compound; case; method; remark; activation energy of the defect's diffusivity (charge +1, 100 to 400 °C) [eV]; log10 of the diffusivity's Arrhenius prefactor in cm²/s (charge +1, 100 to 400 °C)
interstitial H in amorphous In-Al-Zn-O with an In:Al:Zn atomic ratio of 3:1:2; simulation cell of 154 atoms, sample ID 5; r2SCAN + transition-state theory; "a learned potential made the glass; the activation energy is too high, to judge by measurements on In-Ga-Zn oxides"; 1.20; -1.9
interstitial H in amorphous In-Sn-Zn-O with an In:Sn:Zn atomic ratio of 1:1:1; simulation cell of 150 atoms, sample ID 4; DD-PBE0 + transition-state theory with r2SCAN prefactors; "a learned potential made the glass; the activation energy is too high, to judge by measurements on In-Ga-Zn oxides"; 1.32; -1.1
interstitial H in amorphous In-Sn-Zn-O with an In:Sn:Zn atomic ratio of 4:1:1; simulation cell of 150 atoms, sample ID 5; HSE06 (relaxed in HSE06) + transition-state theory with r2SCAN prefactors; "a learned potential made the glass; the activation energy is too high, to judge by measurements on In-Ga-Zn oxides"; 1.23; -1.1